Simulation summary

HISS + transition-state theory with a kT/h prefactor gives a near-interface Si dangling bond with two O and one Si back-bonds at SiO2 on Si(111) (1.4 Å into the amorphous SiO2 from interface 1, total charge +1, reaction: Si-H + H in a bond of the channel → bare Si + H2) (remark: one path at one site in one model; the reactants have a lower arrangement; the same calculation in HSE06 missed its lab check) a log10 of the zero-point-corrected forward rate per second (at 125 °C) of -4.1 and a log10 of the zero-point-corrected forward rate per second (at 400 °C) of 3.1.
GGA-PBEsol predicts that Ag (Fm-3m) (in tension along [211], other stresses relaxed) (remark: the same calculation in r2SCAN missed its lab check; in r2SCAN an instability sets in before the peak) has an ideal tensile strength (first peak of the true stress) of 8.07 GPa.